Simulation summary

| crystal | space group | case | theory | remark | result |
|---|---|---|---|---|---|
| polar o-ZrO2 with 12.5% of the cations replaced by Gd and 3.12% of the O sites left vacant as compensation | - | coherently strained (111) film, 0% biaxial, disorder represented by one Zr28Gd4O62 quasirandom cell, single ferroelectric domain, 1-axis long, 3-axis parallel to the fluorite-referenced polarization | GGA-PBEsol | not checked against measurements; a more distorted form of the stress-free polar phase is lower | piezoelectric stress coefficient e31 -0.15 C m⁻²; piezoelectric stress coefficient e32 -1.00 C m⁻²; piezoelectric stress coefficient e15 0.04 C m⁻²; piezoelectric stress coefficient e24 0.88 C m⁻² |
| the gas-phase reaction GeCl3(NEtMe) → GeCl2(NEtMe) + Cl | - | - | a collision-limit estimate on ωB97M-V//PBE0-D3(BJ) | not checked against measurements | upper bound on log10(k∞/s⁻¹) at 200 °C -23.4; upper bound on log10(k∞/s⁻¹) at 300 °C -16.3; upper bound on log10(k∞/s⁻¹) at 400 °C -11.3 |
| Pca2_1 ZrO2:Ge (6.25% of cation sites) with the dopants placed in successive adjacent cation planes perpendicular to the polar phase's c axis | - | zero stress, Zr30Ge2O64 supercell, single domain, axis 1 ∥ long axis, axis 3 ∥ P (fluorite reference) | GGA-PBEsol | not checked against measurements | thin-film piezoelectric coefficient d33,f along c, substrate-clamped -4.47 pm/V |
| Ti segregated to the coincidence interface between Mo(110) and TiN(001) | - | areal solute density 1/0.84 nm⁻², commensurate 12:10 surface cells, θ = 26.2°, ε(TiN) = -1.9%, -4.1% | GGA-PBEsol | the same calculation in r2SCAN missed its lab check; an idealized interface, with no sites tried inside the TiN; the fracture surfaces are metastable | solute-induced change in the work of separation per solute atom in the Rice-Wang model, solute on the TiN side after fracture (negative = embrittling) 3.62 eV |
| Si | Fd-3m | Ni on Si's site at the 90° Shockley partial, Burgers vector 1/6⟨112⟩, line along ⟨110⟩, glide plane (111), core structure: glide set, with the double-period reconstruction, one defect per 15.4 Å of line | HSE06 on r2SCAN geometries | the same calculation in r2SCAN missed its lab check | Eb to the dislocation (Eb > 0 attractive), EF at midgap, q_core = 0, q_bulk = -1 1.30 eV; defect–dislocation interaction energy at defect charge q = 0, with attraction counted as positive 1.30 eV; defect–dislocation interaction energy at defect charge q = -1, with attraction counted as positive 1.21 eV |
| amorphous In-Ga-Zn oxide (In:Ga:Zn = 1:3:2) | - | Zn atom (bonded to 4 O at 1.88 to 2.07 Å), defect-free, quenched sample 5 | LAK on r2SCAN geometries | such values missed their lab check; a learned potential made the glass; the sign means little, as η is near 1 | ⁶⁷Zn NQCC (C_Q) -31.9 MHz |
| a regular Al-O bond near the interface of amorphous HfO2 on amorphous Al2O3 | - | 0.3 Å into the amorphous Al2O3 from interface 2, total charge 0, reaction: Al-O + H2O → Al-OH + H-O | r²SCAN | one path at one site in one model; only H's modes are counted; not checked against measurements | zero-point energy correction to the forward activation energy, with hydrogen -0.150 eV; zero-point energy correction to the forward activation energy, with deuterium -0.106 eV; ΔZPE‡_rev (H) -0.124 eV; zero-point vibrational energy correction to the reverse activation barrier, deuterium isotope -0.088 eV; zero-point energy contribution to ΔE of reaction, with hydrogen -0.025 eV; reaction ZPE change, products minus reactants, with D -0.018 eV |
| reaction InF(OH)2(g) + e⁻ → In(OH)2(g) + F⁻(g) | - | - | r2SCAN-D4//ωB97X-D3(BJ) | not checked against measurements | minimum energy thermochemically required for the reaction at 0 K 1.20 eV |
| amorphous InGaZnO4 with a low mass density of 5.24 g cm⁻³ | - | In atom (bonded to 5 O; to 6 O without the defect; 2.66 Å from the defect) at an O vacancy (charge +2; the missing O was bonded to 2 In and 2 Zn; nearest metals In at 2.4 Å, Zn at 2.4 Å, Zn at 2.5 Å, In at 2.7 Å and Ga at 3.4 Å) | LAK on r2SCAN geometries | such values missed their lab check, which had only other elements; a learned potential made the glass | ¹¹⁵In nuclear quadrupole coupling constant (C_Q) 285 MHz |
| AlRu | Pm-3m, no. 221 | Ni_Al | optB86b-vdW on r2SCAN geometries | not checked against measurements | Ni impurity formation energy, referenced to bulk Ni and bulk Al 1.81 eV |
| hydrogenated amorphous silicon carbonitride (SiCN:H) with 39% H (modelled as Si36N22C28H54) | - | one triplet O2 molecule | transition-state theory on PBE0-D3(BJ) on r2SCAN+rVV10 geometries | not checked against measurements; the glass is a bond-switching model; the search can miss sites where the gas takes an electron or reacts; uncertain by an order of magnitude or more; a real film may be far more permeable | lg P at 25 °C (permeability P in mol/(m·s·Pa), dilute permeant, median over 5 cells) -21.1; lg P at 200 °C (permeability P in mol/(m·s·Pa), dilute permeant, median over 5 cells) -18.8; lg P at 400 °C (permeability P in mol/(m·s·Pa), dilute permeant, median over 5 cells) -17.6 |
| antipolar Pbca phase of Hf0.5Zr0.5O2 with 6.25% of the cations replaced by Al, another 6.25% by Sc and 3.12% of the O atoms removed for charge compensation | - | zero stress, one Hf14Zr14Al2Sc2O62 special quasirandom structure (SQS) | r2SCAN+rVV10 | - | effective number of nearest neighbors of Al 5.4; mean bond length around Al 1.929 angstrom; effective number of nearest neighbors of Hf 6.7; mean bond length around Hf 2.123 angstrom; effective number of nearest neighbors of Zr 6.5; mean bond length around Zr 2.135 angstrom |
| Pt3Ga | I4/mcm | r2SCAN structure | LAK | the lattice has imaginary phonons at 295 K in one or more functionals | ⟨vF⟩ 4.59 ×10⁵ m/s |
| bare TiN(100) | - | reaction RuO4 → RuO4* (between the inhibitors) at a full inhibitor layer of acetylacetone (enol) (bound by Hacac → C5H7O2* + ½ H2; 3.4 per nm²), 1.78 nm² cell, gas at 10 Pa | transition-state theory on r2SCAN+rVV10 | not checked against measurements; each molecule is taken to wait as the bound ion; from a constrained structure, not a true saddle; its electronic state is in doubt; other bonds change too; the adsorbed precursor is ionized, so this holds only at about one per cell; the top may be a constrained point on the way into the layer; with estimated vibrations | log10(net TOF / s⁻¹) at 150 °C, without competing reactions 2.4; log10(net TOF / s⁻¹) at 250 °C, without competing reactions 4.0; log10(net TOF / s⁻¹) at 350 °C, without competing reactions 4.2 |
| zinc-blende CdS | F-43m, no. 216 | Ni_Cd | r2SCAN with HSE06 band edges | less sure for a partly filled d or f shell; this method missed its lab check | donor level (0/+1) above Ev 0.48 eV; donor level (0/+1) below Ec 1.63 eV |
| α-As2Se3 | - | B_Se, 4e site, 2-fold As coordination, ⟨d⟩ = 2.41 Å | DD-RSH-CAM | a lower state may be missing | transition level (-1/+1) above Ev 0.94 eV; transition level (-1/+1) below Ec 1.25 eV |